Calculated properties

La6PdTe2 [No. 189]
functional: r²SCAN+rVV10
average Bader charge of La: 0.82 e
average Bader charge of Pd: -1.85 e
average Bader charge of Te: -1.54 e

Mg2Rh2As [No. 127]
functional: DFT-r2SCAN
ΔEf: -0.5 eV/atom

Rb2NaAlP2 [No. 72]
functional: r²SCAN+rVV10
Rb 4p orbital occupancy per atom: 6.0
mean energy of the filled rubidium 4p states measured from the valence band edge: -11.98 eV
Al 3p orbital occupancy per atom: 1.9
P 3p orbital occupancy per atom: 4.5
mean energy of the filled phosphorus 3p states measured from the valence band edge: -1.44 eV

YBi3 [No. 25]
functional: r²SCAN+rVV10
σ_abs/V for a small spherical nanoparticle in water at λ = 400–700 nm: 12 μm²/μm³
σ_abs/V for a small spherical nanoparticle in water at λ = 700–1350 nm: 3.3 μm²/μm³

LaInSn2 [No. 123]
functional: DFT-r2SCAN
C11: 91.5 GPa
C12: 39.2 GPa
C13: 45.8 GPa
C33: 80.2 GPa
C44: 35.1 GPa
C66: 38.3 GPa

Pd4Pt3Zn2 [C2/m]
functional: DFT-r2SCAN
volume: 15 Å^3/atom

ZnHfO3 [R-3c]
functional: DFT-r2SCAN
electron effective mass m*: 0.42 m₀

InSn3 [No. 139]
functional: DFT-r2SCAN
σ_abs/V for a small spherical nanoparticle in water at λ = 400–700 nm: 4.2 μm²/μm³
σ_abs/V for a small spherical nanoparticle in water at λ = 700–1350 nm: 1.5 μm²/μm³

InHfTaO6 [No. 163]
functional: DFT-r2SCAN
volume: 12 Å^3/atom

Na2TlNpBr6 [No. 146]
functional: r²SCAN+rVV10
size of the spin moment per neptunium atom with spin-orbit interaction included: 3.63 μB
total spin magnetization with SOC: 3.88 μB per formula unit

LaFeGa6 [No. 123]
functional: DFT-r2SCAN
Ga 4s orbital occupancy per atom: 1.0
DOS-weighted average of E − EF over occupied Ga 4s states: -6.90 eV
Ga 4p orbital occupancy per atom: 2.1
DOS-weighted average of E − EF over occupied Ga 4p states: -3.66 eV

InBr2Cl [No. 5]
functional: r²SCAN+SOC
bandgap (r2SCAN, SOC included): 3.21 eV

BaTi4O9 [No. 59]
functional: r²SCAN+SOC
valence-band spin splitting Δv: 0.00 meV
k-linear spin-splitting coefficient of the valence band: 0.00 eV Å
CB spin splitting: 0.00 meV
spin-splitting coefficient αCB: 0.00 eV Å

KTl(BH4)2 [No. 166]
functional: r²SCAN shifted to the HSE06 gap+SOC
energy at which direct absorption first reaches 1 per micrometre: 5.24 eV
calculated absorption edge offset above Eg: 0.15 eV
energy at which direct absorption first reaches 10 per micrometre: 5.53 eV
direct-transition absorption coefficient α(589 nm): 0.00 per μm
ideal PCE at 0.5 μm absorber thickness (direct transitions only): 0.0 %

SrScIrO6 [No. 149]
functional: DFT-r2SCAN
modulus of rigidity: 38.3 GPa
modulus of elasticity: 101 GPa
Poisson's ratio σ: 0.32
density: 5.44 g/cc
bulk modulus (K): 83.9 GPa
universal anisotropy index (5G_V/GR + KV/KR − 6): 0.97

BaNi2Cu3 [No. 63]
functional: DFT-r2SCAN
σ_abs/V for a small spherical nanoparticle in water at λ = 400–700 nm: 19 μm²/μm³
σ_abs/V for a small spherical nanoparticle in water at λ = 700–1350 nm: 5.0 μm²/μm³

Na2CaCoF6 [No. 14]
functional: r²SCAN+U
shortest Co–F bond length: 2.03 angstrom
shortest Ca–F bond length: 2.22 angstrom
shortest Na–F bond length: 2.28 angstrom

Cs3V5O14 [No. 157]
functional: DFT-r2SCAN
C11: 119 GPa
C12: 64.6 GPa
C13: 20.9 GPa
C33: 30.9 GPa
C44: 17.1 GPa
C15: -2.0 GPa

Rb2EuCl4 [No. 139]
functional: r²SCAN+rVV10
volume: 36 Å^3/atom

Ag2CrF6 [P-1]
functional: r²SCAN+U
compression modulus: 38 GPa

Au7Al [No. 225]
functional: DFT-r2SCAN
modulus of rigidity: 20.3 GPa
modulus of elasticity: 58.3 GPa
Poisson's ratio σ: 0.44
density: 16.9 g/cc
bulk modulus (K): 153 GPa
universal anisotropy index (5G_V/GR + KV/KR − 6): 0.66

Sc2HfCo5B2 [No. 127]
functional: DFT-r2SCAN
shortest Co–B bond length: 2.07 angstrom
shortest Sc–B bond length: 2.61 angstrom
shortest Hf–Co bond length: 2.62 angstrom

Zr2RhAu6 [No. 12]
functional: DFT-r2SCAN
Drude plasma energy ħΩ_p: 3.51 eV
Fermi-surface rms average of vF: 4.67 ×10⁵ m/s
ρ0λ product: 20.7 ×10⁻¹⁶ Ω m²
lowest plasma frequency ωp: 3.00 eV
maximum plasma energy ħω_p: 4.03 eV
ρλ product along the best axis: 17.2 ×10⁻¹⁶ Ω m²

Co3FeS8 [No. 148]
functional: DFT-r2SCAN
modulus of rigidity: 80.2 GPa
modulus of elasticity: 198 GPa
Poisson's ratio σ: 0.23
density: 4.89 g/cc
bulk modulus (K): 124 GPa
universal anisotropy index (5G_V/GR + KV/KR − 6): 0.10

Ta4W3Ir [Pmmm]
functional: DFT-r2SCAN
average Bader charge of Ta: 0.93 e
average Bader charge of W: -0.66 e
average Bader charge of Ir: -1.72 e

CsRb2Au3P2 [R-3m]
functional: r²SCAN+rVV10
P 3p orbital occupancy per atom: 4.3
mean energy of the filled phosphorus 3p states measured from the valence band edge: -2.12 eV

Y2PtSi3 [Imm2]
functional: DFT-r2SCAN
calculated electronic band gap Eg with SOC included: 0.00 eV

Li2PtSi3 [P63/mmc]
functional: DFT-r2SCAN
solar absorptance αs (opaque): 47 %
visible transmittance T_vis at a film thickness of 10 nm: 16 %
width of the energy range where the principal components of Re ε differ in sign: 0.00 eV
mean imaginary part of the interband dielectric function from 800 to 2500 nm: 11

Mg2Ni2RhO6 [No. 12]
functional: r²SCAN+U
DOS at the Fermi level: 0.42 per eV per atom

LiSrRhH6 [No. 216]
functional: r²SCAN shifted to the HSE06 gap
energy at which direct absorption first reaches 10 per micrometre: 5.21 eV
direct-transition absorption coefficient α(589 nm): 0.00 per μm
ideal PCE at 0.5 μm absorber thickness (direct transitions only): 0.0 %

Pt7Ga2Sn [No. 139]
functional: DFT-r2SCAN
450 nm reflectance: 59 %
550 nm reflectance: 61 %
633 nm reflectance: 61 %
650 nm reflectance: 62 %

Hf2ZrPd4P4 [No. 6]
functional: DFT-r2SCAN
DOS at EF with SOC: 0.10 per eV per atom